Computed values

| Compound | Symmetry | System | Theory | Remark | Result |
|---|---|---|---|---|---|
| gas-phase dissociation SeCl(SMe) → Se(SMe) + Cl | - | - | ωB97M-V//ωB97X-D3(BJ) | not checked against measurements | bond dissociation energy (BDE) at 0 K 2.38 eV |
| molybdenum hemicarbide | Pbcn, No. 60 | V_Mo–H complex, H coordinated by 3 Mo and 1 C | r²SCAN | not checked against measurements | interstitial H–vacancy binding energy without zero-point correction (positive = attractive) 0.37 eV; interstitial H–vacancy binding energy including zero-point energy (positive = attractive) 0.33 eV |